Calculated properties

Mg₂NiAg in P4/mmm, zinc-on-silver substitution, site fraction 1/8 | r2SCAN | relative variation of the volume per atom: -0.419 %
ZnV2O4 in I41/amd, Cd substituting for V, 1 in 8 | r2SCAN (remark: not the ground state; doubtful: the cell's symmetry or starting geometry may have kept it from a lower structure) | relative variation of the volume per atom: 2.784 %